{"formula": "orthorhombic SrGaSi", "sg": "Pmmm", "xc": "HSE12+SOC", "atomic volume [Å3/atom]": 24.0}
{"formula": "Ti5In", "sg": "P-62m", "xc": "r²SCAN", "DOS within ~0.2 eV of EF [states/eV per atom]": 0.820}
{"formula": "CdZn3Se2Te2", "sg": "P3m1", "xc": "PET-MAD-S 1.6 (machine-learned potential)", "remark": "without LO-TO splitting", "maximum zone-center phonon frequency (no LO-TO splitting) [1/cm]": 223}
{"formula": "monoclinic Y2Sc3N5", "sg": "C2/m", "xc": "r2SCAN+rVV10", "remark": "doubtful: it includes the strain energy of another functional's geometry", "E_form [eV/atom]": -2.16}
{"formula": "monoclinic ordered WSe0.5STe0.5", "sg": "Cm", "case": "uniaxial strain ∥ [001]: +1%, transverse dimensions constant", "xc": "rVV10", "remark": "without LO-TO splitting", "maximum zone-center phonon frequency (no LO-TO splitting) [1/cm]": 389}
{"formula": "tetragonal LaInAl2N4", "sg": "I-4", "xc": "GGA-PBEsol", "remark": "without LO-TO splitting", "maximum zone-center phonon frequency (no LO-TO splitting) [1/cm]": 677}
{"formula": "tetragonal ordered Ca4Sn0.5Ge0.5P", "sg": "I4/mmm", "xc": "r²SCAN", "DOS within ~0.4 eV of EF [states/eV per atom]": 0.361, "highest Γ-point phonon frequency of the simulation cell [1/cm]": 224.2, "ΔH_mix relative to Ca4GeP (P4/mmm) and Ca4SnP (P4/mmm) [meV per atom]": 3.564}
{"formula": "monoclinic In4Al2AsPSb4", "sg": "C2", "xc": "GGA-PBEsol", "bulk elastic modulus [GPa]": 51}
{"formula": "tetragonal K2AgSbO4", "sg": "I-4", "case": "(001) biaxial strain, ε = -2%", "xc": "LDA", "atomic volume [Å3/atom]": 17.0}
{"formula": "cubic ZnSn2", "sg": "Fm-3m", "xc": "PET-OMat-S (machine-learned potential)", "bulk elastic modulus [GPa]": 50}
{"formula": "CuPb2As3", "sg": "Cc", "case": "+3% biaxial strain in the (010) plane", "xc": "r²SCAN", "atomic volume [Å3/atom]": 28.4}
{"formula": "tetragonal IrNiCuAl3", "sg": "P4mm", "xc": "MACE-MPA-0 (machine-learned potential)", "Voigt–Reuss–Hill shear modulus [GPa]": 72.03, "Young's modulus E in the Hill approximation [GPa]": 190.6, "stiffness matrix element C11 [GPa]": 237.6, "stiffness matrix element C12 [GPa]": 149.2, "stiffness matrix element C13 [GPa]": 152.1, "stiffness matrix element C33 [GPa]": 231.5}
{"formula": "cubic Cs2KAlCl6", "sg": "Fm-3m", "case": "constrained to the Cs2KScCl6 lattice", "xc": "LDA", "calculated lowest direct bandgap [eV]": 4.491}
{"formula": "rhombohedral Rb3SbTe3", "sg": "R3m", "xc": "GGA-PBEsol", "bulk elastic modulus [GPa]": 12}
{"formula": "CoPtNi", "sg": "Imm2", "xc": "OFR2", "net magnetization [μB/atom]": 0.94}
{"formula": "NiBi2", "sg": "C2/m", "case": "+1.6% uniaxial strain along [001]", "xc": "HISS", "calculated Eg [eV]": 0.00}